crystal & symmetry & case & functional & remark & ω$_{max}$(Γ) [cm⁻¹] \\
\hline
tetragonal TaRu$_5$Si$_4$ & P4/mmm & - & DFT-r2SCAN & without LO-TO splitting & 457 \\
rhombohedral Sn$_2$Ge$_2$SSe$_3$ & R3m & +1.5% strain along the [11$\bar{2}$0] axis, no transverse cell relaxation & MACE-MPA-0 (machine-learned potential) & without LO-TO splitting & 220 \\